First-principles data

r2SCAN+rVV10 gives monoclinic (P21/c) Hf0.5Zr0.5O2 with Be on 9.38% of the cation sites and compensating vacancies on 4.69% of the O sites (stress-free, one quasi-random Zr15Hf14Be3O61 cell) a β angle of 99.1 deg and a cell volume divided by the number of cation sites of 34.59 Å³.